First-principles data

HSE06 hybrid DFT gives CdO in F-43m a theoretical direct band gap of 0.99 eV, a density ρ of 6.53 g/cm3 and a signed distance to the hull of all other phases (positive above) of 31 meV/atom. In the lab, CdO (Fm-3m) shows a smallest direct gap of 2.3 eV (approximate). In the lab, CdO (rock-salt, Fm-3m) shows a density of 8.2 g/cm³.
HSE06 hybrid DFT predicts that InGaSe2 in P-6m2 has a theoretical direct band gap of 1.39 eV.